First-principles data

Calculations on trigonal Fe2Al3 (space group P-3m1) (at the lattice parameters of Fe2Ga3) with PBEsol yield a mean nearest-neighbor separation of 2.385 angstrom and an average distance from the Al site to its first coordination shell of 2.650 angstrom.
Calculations on rhombohedral Fe3Si2 (space group R-3m) ((0001)-plane biaxial strain: -2.25%, cell clamped out of plane) with PBEsol yield a mean nearest-neighbor separation of 2.344 angstrom, a shortest Si–X distance (X in the first shell) of 2.339 angstrom and a largest Si–ligand distance in the first coordination shell of 2.439 angstrom.
Calculations on C2CuN2Se2 (space group P21/c) (on the lattice of C2HgN2Se2) with r2SCAN+D3(BJ) yield a mean nearest-neighbor separation of 1.520 angstrom and a mean Cu-site bond distance (CN = 4) of 2.542 angstrom.
With r2SCAN, we obtain for D022 vanadium trialuminide ([100], [001] shear strain component = +2.4%) a mean nearest-neighbor separation of 2.642 angstrom, a shortest V–X distance (X in the first shell) of 2.646 angstrom and a largest V–ligand distance in the first coordination shell of 2.819 angstrom.
With HSE06, we obtain for monoclinic B4SbAsP2 (space group Pm) ([010], [001] shear strain component = +3%) a mean nearest-neighbor separation of 2.001 angstrom, a shortest P–X distance (X in the first shell) of 1.917 angstrom and a largest P–ligand distance in the first coordination shell of 2.022 angstrom.
Calculations on orthorhombic YWO4 (space group Cmmm) ((010)-plane biaxial strain: +3%, cell clamped out of plane) with r2SCAN yield a mean nearest-neighbor separation of 2.034 angstrom, a shortest W–X distance (X in the first shell) of 1.921 angstrom and a largest W–ligand distance in the first coordination shell of 2.081 angstrom.
Calculations on orthorhombic lanthanum tantalate ([001], [100] shear strain component = +0.75%) with HSE06 yield a mean nearest-neighbor separation of 2.020 angstrom, a shortest O–X distance (X in the first shell) of 1.901 angstrom and a largest O–ligand distance in the first coordination shell of 2.081 angstrom.
Calculations on D019 Fe3Ga (space group P63/mmc) (+2% uniaxial strain along [0001], other dimensions held) with PBEsol yield a mean nearest-neighbor separation of 2.469 angstrom, a shortest Fe–X distance (X in the first shell) of 2.443 angstrom and a largest Fe–ligand distance in the first coordination shell of 2.651 angstrom.
With HSE06, we obtain for Ba2SrWO6 (space group C2/m) (+2.25% biaxial strain in the (010) plane, other dimensions held) a mean nearest-neighbor separation of 2.155 angstrom, a shortest O–X distance (X in the first shell) of 1.936 angstrom and a largest O–ligand distance in the first coordination shell of 1.941 angstrom.
With r2SCAN, we obtain for an isolated sheet of TiS2 (titanium disulfide) (isotropic in-plane strain of +1%) a mean nearest-neighbor separation of 2.432 angstrom, a thickness t measured between outermost atomic centres of 2.779 angstrom, a shortest S–X distance (X in the first shell) of 2.432 angstrom and a largest S–ligand distance in the first coordination shell of 2.432 angstrom.
Calculations on rhombohedral Y4CuZnGa2 (space group R-3m) (at the lattice parameters of Sc4CuZnGa2) with r2SCAN yield a mean nearest-neighbor separation of 2.845 angstrom and an average distance from the Y site to its first coordination shell of 2.987 angstrom.
With r2SCAN, we obtain for monoclinic TaAs2 (tantalum diarsenide) (space group C2/m) ([010], [001] shear strain component = +0.75%) a mean nearest-neighbor separation of 2.601 angstrom, a shortest As–X distance (X in the first shell) of 2.432 angstrom and a largest As–ligand distance in the first coordination shell of 2.885 angstrom.
With r2SCAN, we obtain for rhombohedral Pb4SnSe3Te2 (space group R3m) ((11-20)-plane biaxial strain: +1.5%, cell clamped out of plane) a mean nearest-neighbor separation of 3.012 angstrom.
With r2SCAN, we obtain for hexagonal Pt2Ge (space group P63/mmc) (at the lattice parameters of Ni2Ge) a mean nearest-neighbor separation of 2.371 angstrom and an average distance from the Pt site to its first coordination shell of 2.565 angstrom.
Calculations on hexagonal Pd5Pt (space group P-62m) (at the lattice parameters of Pd5Ni) with PBEsol yield a mean nearest-neighbor separation of 2.692 angstrom and a mean Pt-site bond distance (CN = 12) of 2.706 angstrom.
Calculations on orthorhombic Lu3NbO7 (space group Cmcm) (at the lattice parameters of La3NbO7) with r2SCAN yield a mean nearest-neighbor separation of 2.153 angstrom and an average distance from the Lu site to its first coordination shell of 2.496 angstrom.
Calculations on tetragonal Pt3Ni5 (space group I-4m2) (at the lattice parameters of Pt3Pd5) with r2SCAN yield a mean nearest-neighbor separation of 2.734 angstrom and a mean Ni-site bond distance (CN = 12) of 2.768 angstrom.
With HSE06, we obtain for monoclinic Ag2Sc2Te3Se (space group Pc) (at the lattice parameters of Ag2In2Te3Se) a mean nearest-neighbor separation of 2.691 angstrom and a mean Sc-site bond distance (CN = 4) of 2.739 angstrom.
With r2SCAN, we obtain for vanadium dioxide(R) ([110], [001] shear strain component = +3.6%) a mean nearest-neighbor separation of 1.902 angstrom, a shortest V–X distance (X in the first shell) of 1.892 angstrom and a largest V–ligand distance in the first coordination shell of 1.934 angstrom.
Calculations on orthorhombic Al5Sb3Te3 (space group Pmm2) ((001)-plane biaxial strain: +1.5%, cell clamped out of plane) with HSE06 yield a mean nearest-neighbor separation of 2.640 angstrom, a shortest Te–X distance (X in the first shell) of 2.569 angstrom and a largest Te–ligand distance in the first coordination shell of 2.710 angstrom.
Calculations on Pd5Ag2Se (space group I4mm) (on the lattice of Pd5Ag2Te) with PBEsol (remark: doubtful) yield a mean nearest-neighbor separation of 2.534 angstrom.
With r2SCAN, we obtain for orthorhombic CuAuSn8 (space group C222) ((010)-plane biaxial strain: +1.6%, cell clamped out of plane) a mean nearest-neighbor separation of 2.817 angstrom, a shortest Au–X distance (X in the first shell) of 2.912 angstrom and a largest Au–ligand distance in the first coordination shell of 2.927 angstrom.
With r2SCAN+rVV10, we obtain for trigonal Ta2Sn2S7Se (space group P3m1) ([11-20], [1-100] shear strain component = +1.5%) a mean nearest-neighbor separation of 2.520 angstrom, a shortest Ta–X distance (X in the first shell) of 2.485 angstrom and a largest Ta–ligand distance in the first coordination shell of 2.615 angstrom.
Calculations on orthorhombic TiMoPtSi3 (space group Amm2) (uniaxial [001] strain of +2.4%, laterally clamped) with PBEsol yield a mean nearest-neighbor separation of 2.526 angstrom, a shortest Pt–X distance (X in the first shell) of 2.365 angstrom and a largest Pt–ligand distance in the first coordination shell of 2.365 angstrom.